Simulation summary

crystal; symmetry; method; mean nearest-neighbour (NN) distance of niobium for a coordination number of 10 [Å]
Nb5V3Au4; P1, no. 1; r²SCAN; 2.825